DFT results

crystal	symmetry	observed	theory	E_form [eV per atom]
BeCo2O4	P63mc	-	DFT (r2SCAN)	-1.79
BiCCa5OPbY	Pmmm	-	revTPSS	-1.09
ReRuB4	P-6m2	-	DFT (r2SCAN)	-0.40
AgCa8Pd7	Pm-3m	-	DFT (PBEsol)	-0.58
BaOs3ReSi4	P1	-	DFT (r2SCAN)	-0.30
Be2Ir	I4/mmm	-	rev-vdW-DF2	-0.52
BBe2Sr	C2/m	-	r2SCAN+rVV10	0.12
orthorhombic CaO3V	-	-	r2SCAN+U	-2.94
LaSi2	P6/mmm	LaSi2 (I41/amd): formation enthalpy -183 kJ/mol (298 K)	DFT (PBEsol)	-0.70
Ag3Au2K	P6/mmm	-	DFT (r2SCAN)	-0.14
Ba2Li3NbP4	P-3m1	-	hybrid DFT (HSE06)	-0.95
Ac2S2Sb3	Cmcm	-	DFT (r2SCAN)	-1.48